Computed values

## Ti5NbZn4 (P4/mmm)
r2SCAN results
mean atoms-in-molecules (AIM) charge on Ti: 1.01 e
mean atoms-in-molecules (AIM) charge on Nb: -0.75 e
mean atoms-in-molecules (AIM) charge on Zn: -1.08 e